Simulation summary

Within r2SCAN+rVV10, the etch step *CoCl + *Cl → CoCl2(g) (the Co is an adatom, and takes Cl from the terrace) on Co(0001) bearing 4.8 terrace Cl per nm² (surface area of 0.84 nm² per cell) (remark: not checked against measurements) is found to have a reaction energy (to the adsorbed products, before desorption) of 0.02 eV and a reaction energy (to the adsorbed product in its lowest form found) of -0.18 eV.
an adsorbed Ni monomer on the clean (0001) surface of beta-Si₃N₄ was studied in HSE06//r2SCAN+rVV10 (remark: the same calculation in r2SCAN+rVV10 missed its lab check on barriers; the program warned about an electronic state; functionals disagree on its spin; the surface is metastable, as it has a lower form), where its hopping diffusion barrier in the easiest direction equals 1.090 eV.